Computed values

## elpasolite Cs2KScCl6 [Fm-3m, No. 225]
r2SCAN+rVV10 results
m_h* along the heaviest direction: 3.00 m_e
splitting between the top two valence bands at the VBM: 0.00 eV
minimum interband spacing to the next-higher band over near-edge electron states: 0.00 eV
smallest energy separation to the next band among states near the valence band maximum: 0.00 eV
absolute CBM offset between spin channels: 0.00 eV
splitting between the spin-up and spin-down valence band maxima: 0.00 eV